Calculated properties

Task: estimate the r2SCAN+SOC result for tetragonal Mg$_{2}$Ag$_{2}$In (P4/mbm).
Answer: enthalpy of formation -0.15 eV atom⁻¹

Q: What does PET-OMat-S (machine-learned potential) give for tetragonal Mn$_{3}$Co$_{5}$Ni$_{2}$ (P4/mmm) (remark: not the ground state)?
A: The mean atomic volume is 11.1 A^3/atom.